Computed values

Formula & Space group & Case & Method & Remark & Result \\
\hline
gaseous Ta(NEt2)3 & - & name: tris(diethylamido)tantalum & binary-encounter-Bethe (BEB) theory on G0W0 levels//ωB97X-D3(BJ) & not checked against measurements & total electron-impact ionization cross section at 8 eV 2.57 Å²; total electron-impact ionization cross section at 10 eV 4.59 Å²; total electron-impact ionization cross section at 12 eV 6.69 Å²; total electron-impact ionization cross section at 15 eV 12.1 Å²; total electron-impact ionization cross section at 20 eV 23.2 Å²; total electron-impact ionization cross section at 30 eV 38.7 Å² \\
(100) surface of HfF4 & - & ligand transfer F* + SnCl4 → Cl* + SnFCl3, which hands Cl to a top Hf atom (originally bonded to 6 F), periodic surface cell, 1.52 nm² in area & r²SCAN+rVV10 & - & r(Cl-Hf) at the TS, bond formed 2.40 Å; r(Sn-F) at the TS, bond formed 2.05 Å; interatomic Sn-Cl distance in the activated complex (bond cleaved by the reaction) 3.17 Å; interatomic F-Hf distance in the activated complex (bond cleaved by the reaction) 2.12 Å; ω_imag at the TS, lower bound on its absolute value 36 cm-1 \\
splitting of adsorbed Ta(CH3)2(NH3)Cl2 into adsorbed Ta(CH3)2(NH2)Cl2 and one hydrogen adatom on the nitrogen-terminated (10-11) plane of epsilon-phase TaN & - & - & harmonic transition-state theory on optB88-vdW//rev-vdW-DF2 & the same calculation in rev-vdW-DF2 missed its lab check on barriers; a bond is so stretched that an adsorbate may be little more than its pieces; further bonds break past the saddle & log10(k_rev/s⁻¹) at 300 °C, per site at unit coverages -4.9 \\
a-InGaZnO4 (cooling rate 3 K/ps) & - & In atom (bonded to 5 O at 2.04 to 2.26 Å), defect-free, melt-quenched sample 6 & LAK on r²SCAN geometries & such values missed their lab check, which had only other elements; a learned potential made the glass & ¹¹⁵In NMR quadrupolar coupling parameter C_Q 102 MHz \\
excess fluorine atom in a-Ta4N & - & single-cell value, site of lowest energy, neighbors Ta (2.06 Å), Ta (2.16 Å), Ta (2.19 Å) & DFT-r2SCAN & a most stable site has a host atom moved to another place, and a lower one may have been missed; a learned potential made the glass & partial charge on fluorine from Bader analysis -0.83 e; est. partial vol. of F 11.5 Å3; maximum atomic displacement in the host (occurring for N) 1.92 Å \\
antipolar Pbca ZrO2 co-doped with 6.25% La and 6.25% Sc on the cation sublattice and charge-compensated by 3.12% vacancies on the O sublattice & - & zero stress, one Zr28La2Sc2O62 special quasirandom structure (SQS) & HSE06 on r²SCAN+rVV10 geometries & not checked against measurements & calculated energy band gap (counting any defect levels) 4.97 eV \\
alpha-quartz SiO2 & - & copper–carbon defect pair (Cu(i)–C(O)), spin-polarized, total moment 1 μB at charge state 0 and 0 μB at charge state -1, not the lowest-energy structure but a metastable one at charge state 0 & HISS & such values missed their lab check & ΔE_rel at q = 0, initial geometry q = -1 1.48 eV; ΔE_rel at q = -1, initial geometry q = 0 1.30 eV \\
the second transition state in the aqueous cleavage of the Si-N bond of SiF2-NH in the ring SiF2NH(SiH2NH)3 (a cluster model of silicon nitride) by water & - & 3 further explicit waters, in pure water, associative path; at this point: H transfer & B3LYP-D4/C-PCM & - & Si–N(leaving group) distance 1.729 Å; magnitude of the imaginary frequency ν‡ 442 cm-1 \\
4H-SiC & P63mc & Re on Si's site, in its lowest form at each charge & DFT-r2SCAN & not checked against measurements & relaxation volume in charge state 0 6.7 Å3; rate of change of formation energy with (001) in-plane biaxial tensile strain at charge 0 -176 meV/%; dE_f/dε for uniaxial stress ∥ [100] (ε > 0 in tension, q = 0, min. over orientations) -79 meV/%; dE_f/dε for uniaxial stress ∥ [100] (ε > 0 in tension, q = 0, max. over orientations) -53 meV/% \\
gas-phase protolytic ligand exchange between TiI4 and CH3C(O)OH forming Ti(CH3C(O)O)I3 and HI & - & - & transition-state theory with Eckart tunneling on ωB97M-V//ωB97X-D3(BJ) & this method missed its lab check on rates & log10 of the high-pressure-limit rate constant (cm³ molecule⁻¹ s⁻¹) at 100 °C -16.8; log10 of the high-pressure-limit rate constant (cm³ molecule⁻¹ s⁻¹) at 200 °C -16.3; log10 of the high-pressure-limit rate constant (cm³ molecule⁻¹ s⁻¹) at 300 °C -15.9; log10 of the high-pressure-limit rate constant (cm³ molecule⁻¹ s⁻¹) at 400 °C -15.6 \\
WF6 adsorbed on GaAs(110), with one OH on each top Ga and one H on each top As & - & coverage 0.74 per nm², intact & r²SCAN+rVV10 & not checked against measurements; the surface is metastable, as it has a lower form; at best metastable, as a reacted form is lower in r2SCAN+rVV10 & ΔE_ads (negative means binding) -1.19 eV \\
wurtzite ZnO doped with 25% Ca on the cation sites & - & (0001)-oriented film at -2% biaxial strain, single Zn36Ca12O48 special quasirandom structure & r²SCAN+rVV10 & - & V/N_cation 25.28 Å3; ratio of the c to the a lattice parameter 1.620; mean wurtzite u value 0.3800; mean in-plane stress (tensile positive) -2.7 GPa \\
Si & Fd-3m & interstitial H at the 90° Shockley partial, Burgers vector 1/6⟨112⟩, line along ⟨110⟩, glide plane (111), core structure: glide set, with the single-period reconstruction, one defect per 15.4 Å of line & DFT-r2SCAN & - & d_min(H–X) in bulk, X = any neighboring atom, charge state +1 1.59 Å; Löwdin charge of H in the bulk, charge state +1 -0.11 e \\
anatase-phase TiO2 in which 2 La and 1 W replace Ti atoms in a cell of 16 formula units & - & stress-free P1 cell, most stable atomic arrangement found, axes from the ideal anatase lattice (a ≤ b), evaluated for a single domain at 0 K with strain clamped & DFT (LDA) & the same calculation in r2SCAN+rVV10 missed its lab check; seems to include a switch that may be irreversible; the cell is polar, so this may be a frozen ferroelectric's response & b-axis large-signal dielectric constant κ for a ±1 MV/cm field swing 76.3; polarization change ΔP along b under a field of 1 MV/cm applied in the stiffer sense 4.22 μC/cm2; b-axis energy storage density (ESD) at 1 MV/cm in the stiffer sense 2.06 J/cm³; b-axis polarization induced by a 1 MV/cm field of the softer polarity 9.12 μC/cm2; stored energy density U under an electric field of 1 MV/cm in the more polarizable sense along b 2.37 J/cm³ \\
clean (-111)-oriented monoclinic HfO2 surface & - & O atom (bonded to C and Si) of intact adsorbed Si(OEt)4, θ = 0.76 nm⁻² & r²SCAN ΔSCF on r²SCAN+rVV10 geometries & its lab check passed, but had no case like this & O 1s binding energy (referenced to the vacuum level of the adsorbate-free surface, calibrated to one measured line) 537.35 eV; O 1s BE shift from the substrate signal 1.86 eV; O 1s CLS in the initial-state approximation, relative to the substrate peak 0.41 eV; relaxation contribution to the O 1s chemical shift with respect to the substrate peak 1.45 eV \\
vapor-phase exchange reaction [Ir(acac)(CO)2] + TiCl4 → IrCl(CO)2 + [Ti(acac)Cl3] & - & acac: acetylacetonate & r²SCAN-D4//ωB97X-D3(BJ) & not checked against measurements & enthalpy change of the reaction at 298 K 56.0 kJ mol⁻¹ \\
amorphous InZnO_x (In/Zn = 1/1) & - & O atom (bonded to 2 In and 2 Zn; 3.84 Å from the defect) at interstitial H (charge +1; as a hydroxyl; nearest metals Zn at 2.3 Å, Zn at 2.3 Å, Zn at 2.6 Å, In at 2.6 Å and In at 2.8 Å) & LAK on r²SCAN geometries & such values missed their lab check; a learned potential made the glass & ¹⁷O quadrupole coupling constant (C_Q) -1.93 MHz \\
wurtzite AlN & - & lithium replacing aluminum, S = 1/2 center, net charge -1, symmetry ~C3v & PBEsol on HSE06 geometries & - & summed spin population Σρ(Al) 0.02 electrons; summed spin population Σρ(Li) 0.02 electrons; summed spin population Σρ(N) 0.96 electrons \\
orthorhombic-phase (100) Hf0.5Zr0.5O2 on top of a-SiO2 & - & O atom (bonded to 1 H at 0.96 Å, 2 Hf at 2.21 to 2.37 Å and 1 Zr at 2.29 Å; bonded to the added H; 4.5 Å into the orthorhombic Hf0.5Zr0.5O2 from the interface) at interstitial H (charge +1; 3.9 Å into the orthorhombic Hf0.5Zr0.5O2 from the interface) in a stack & DFT-HSE06 & one small model of the interface; the alloy is an ordered stand-in & ground-state IAO charge of O -0.75 e \\
oxygen interstitial close to the amorphous HfO2/amorphous InGa3Zn2O8 interface & - & distance 0.0 Å into a-HfO2 from interface 2, bonding: 2 O (q = +2), 2 Hf + 1 In + 1 Zn (q = -2) & TASK & one site in one model; includes a wider rearrangement of the stack; the defect moves or rebonds away from this site; not converged with the cell's size; its depth differs with its charge; the same calculation in HSE06 missed its lab check & spacing of the (q/q−1) and (q+1/q) charge transition levels, U_eff = ε(q/q−1) − ε(q+1/q), at q = 0 1.19 eV \\
Al(CH3CH(CH2)CH3)2(dmap) adsorbed on Al-terminated Ni2Al3(10-11) & - & dmap: 1-dimethylamino-2-propoxide & rev-vdW-DF2 & - & zero-point energy change on adsorption (ΔZPE) -0.02 eV; net Bader charge of the adsorbate -0.66 e; adsorption-induced work function shift Δφ for a surface area of 1.93 nm² per adsorbate -0.52 eV; harmonic ν_max of the adsorbate 3028 cm-1 \\
hydroxylated α-Al2O3(0001) (15.3 bridging OH/nm²) & - & band of the bend of OH bonded to two Al and Ru (the 3rd highest in wavenumber of 3 such; 2 modes per cell) at the reacting site after the step O-H* + Ru(EtCp)2 → O-Ru(EtCp)* + EtCpH, computational cell 1.4 nm² in area & r²SCAN+rVV10 & the product may have lower forms & share of the assigned vibration in the band 66 % \\
the aqueous cleavage of the Sn-O bond of Sn(OH)3-OZn(OH)(H2O)2 (a cluster model of an oxide of In, Ga, Zn or Sn, such as IGZO or ITO) by H3PO4 & - & 3 further explicit waters, etchant at 1 mol/L, a path on which the metal first binds the new group & ωB97M-V/SMD//B3LYP-D4 & this method missed its lab check; in ωB97M-V/SMD it lies below a neighboring minimum, so is no barrier from that side; includes the metal's uptake of water; the metal may hold too few waters; forms with a further bridge, which can be much lower, were left out & G(TS2) − G(separated reactants) for H transfer at 25 °C -139.4 kJ mol⁻¹ \\
(0001) face of beta-Si3N4 carrying 6.0 NH2 sites and 6.0 NH sites per nm² & - & band of the symmetric N-H stretch of weakly hydrogen-bonded NH2 bonded to Hf and Si (the lower in wavenumber of 2 such; one mode per cell) at the reacting site before the step N-HfCl(NH2)2* + NH3 → N-Hf(NH2)3* + HCl (earlier: HfCl4 binds at N-H and loses Cl as HCl, then NH3 replaces the grafted group's Cl with NH2, releasing HCl (twice)), computational cell 1.5 nm² in area & r²SCAN+rVV10 & not checked against measurements & out-of-plane IR intensity per cell 25 km/mol \\
gas-phase reaction Hf(OH)I3 + H2O → Hf(OH)2I2 + HI & - & - & CCSD(T)//ωB97X-D3(BJ) & the same calculation in ωB97M-V missed its lab check on transition metals' reaction enthalpies & enthalpy change of the reaction at 298 K 5.8 kJ mol⁻¹ \\
SF6 on Si0.5Ge0.5(100) with Si–OH and Ge–H on every dimer, arranged on alternate sides of the row & - & intact molecule, surface coverage 0.82 nm^-2 & r²SCAN+rVV10 & not checked against measurements; one random arrangement of the alloy; at best metastable, as a reacted form is lower in r2SCAN+rVV10 & ΔE_ads (negative means binding) -0.27 eV \\
gas-phase ligand exchange Ir(acac)(cod) + SiH(CH3)3 → IrH(cod) + Si(CH3)3(OC(CH3)(CHC(CH3)(O))) & - & acac: acetylacetonate, cod: 1,5-cyclooctadiene & transition-state theory with Eckart tunneling on ωB97M-V//ωB97X-D3(BJ) & not checked against measurements; one step's saddle wasn't found in DFT & base-10 logarithm of the high-pressure-limit probability of reaction per collision at 100 °C -19.3; base-10 logarithm of the high-pressure-limit probability of reaction per collision at 200 °C -16.7; base-10 logarithm of the high-pressure-limit probability of reaction per collision at 300 °C -14.9; base-10 logarithm of the high-pressure-limit probability of reaction per collision at 400 °C -13.7 \\
amorphous In-Ga-Zn-O (In:Ga:Zn = 2:1:3) & - & O atom (bonded to 1 Ga and 3 Zn; 3.26 Å from the defect) at interstitial H (charge +1; as a hydroxyl; nearest metals In at 2.7 Å, In at 2.8 Å, Zn at 2.8 Å, Zn at 2.8 Å and Ga at 3.1 Å) & DFT-r2SCAN & such values missed their lab check; a learned potential made the glass; includes a lasting rearrangement of the glass & ¹⁷O quadrupole coupling constant (C_Q) -1.04 MHz; η (EFG) 0.64 \\
amorphous Si2N2O with surface concentrations [NH2] = 1.7 nm⁻², [OH] = 3.4 nm⁻² and [NH] = 3.4 nm⁻² & - & etch step (*NH)(*O)Si(OH)2 + H2O(g) → (*O)Si(OH)3 + *NH2 (H2O breaking the Si-N back bond, with a neighbouring group of the surface as the proton's relay; once the site has reacted with 1 H2O), four-coordinate Si site, Si-O = 1.62/1.63/1.66 Å and Si-N = 1.71 Å in the initial state, 1.71 Å bond dissociates, 1.18 nm² periodic cell & transition-state theory on rev-vdW-DF2//r²SCAN+rVV10 & r2SCAN+rVV10 missed its lab check on barriers; its edge-sharing tetrahedra may be unusually reactive; one patch of a glass that a learned potential made; one site of one small amorphous model; the surface is metastable, as it has a lower form & log10(r/s⁻¹) for barrier crossing per vacant site from the gas at 1 Torr and 250 °C -12.4; log10(r/s⁻¹) for barrier crossing per vacant site from the gas at 1 Torr and 600 °C -6.6; log10 of the rate constant in s⁻¹ for reaction from the adsorbed state at 25 °C -23.9; log10 of the rate constant in s⁻¹ for reaction from the adsorbed state at 250 °C -8.5; log10 of the rate constant in s⁻¹ for reaction from the adsorbed state at 600 °C -0.3 \\
Mo2C & Pbcn & O bound to the C vacancy, O coordinated by 6 Mo & DFT-r2SCAN & - & shortest oxygen-molybdenum distance 2.14 Å; d(O–V_C) with the vacancy at the nearest ideal C site 0.02 Å \\
amorphous GaZnO_x (Ga/Zn = 1/5) & - & H atom (neighbours Zn at 1.68 Å (which has 3 O), Zn at 1.74 Å (3 O); nearest O at 2.58 and 2.63 Å) at an O vacancy with one H 2.1 Å away (charge -1; as H on metal; the missing O was bonded to 1 Ga and 2 Zn; the metals nearest to the vacant site are Ga at 1.4 Å, Zn at 1.7 Å, Zn at 1.7 Å, Zn at 2.9 Å and Ga at 3.2 Å) & DFT-r2SCAN & such values missed their lab check, which had only other elements; a learned potential made the glass; metals trap two of the electrons, and in HSE06 such forms are almost never as stable as charge +1 & ²H quadrupole coupling C_Q (eQV_zz/h) 0.053 MHz; η (EFG) 0.46 \\
the gas-phase dissociative ionization e⁻ + YCl2(NMe2) → YCl2 + NMe2⁺ (rearranged) + 2 e⁻ & - & - & CCSD(T)//ωB97X-D3(BJ) & not checked against measurements & 0 K thermochemical threshold energy 9.61 eV \\